Calculated properties

At the hybrid DFT (HSE06) level, GaGeInTe3 [I4mm] ((100)-plane biaxial strain: +2%) shows a volume of 28.6 Å³ per atom.
At the DFT (r2SCAN) level, C5Nb2Si2Ti [P3m1] shows a theoretical band gap of 0.00 eV.
At the HSE12s level, LaPt2Sb2Sr [P-3m1] shows a bulk modulus of 79 GPa.
At the DFT-PBEsol level, ordered SrNiRuSi0.5Ge1.5 [C2] shows a bulk modulus of 91 GPa.
According to DFT-PBEsol, Co2Ni2AsP [Imma] has a highest zone-centre vibration of the computed cell of 459.1 cm⁻¹.
According to LDA (VWN), Nb2Pd [I4/mcm] ((001)-plane biaxial strain: -2.4%) has a density of states within about 0.2 eV of the Fermi level of 1.159 states/eV per atom.
At the r2SCAN+D3(BJ) level, AlSSi [R-3m] (1 GPa) shows a change in volume of -2.262 %.
At the DFT (r2SCAN) level, AgPt [P4/nmm] (on the lattice of RuPt) shows a lowest optical phonon at the zone centre (negative if imaginary) of 101.0 cm⁻¹, a resistivity from phonons at 300 K (in the basal plane) of 4.953 μΩ cm, a resistivity from phonons at 300 K (along c) of 7.860 μΩ cm, an electron-phonon coupling constant λ of 0.221 and an electrons' mean free path at 300 K of 18.23 nm.